First-principles data

Crystal & Symmetry & Theory & Result & measured \\
\hline
thorium oxyfluoride & C2/m & DFT (r2SCAN) & heat of formation -4.3 eV per atom & ThOF2 (phase not stated): formation enthalpy = -1665.2 kJ/mol (298 K) \\
LiAg3TiSe4 & P-43m & r2SCAN+rVV10 & calculated direct gap Eg^dir 1.78 eV & - \\
Ba3BiMnF5 & P4/nmm & r2SCAN+U & calculated direct gap Eg^dir 1.27 eV & - \\
ZrMnAs2 & I-42d & DFT (r2SCAN) & magnetic moment per atom 0.0 μB per atom & - \\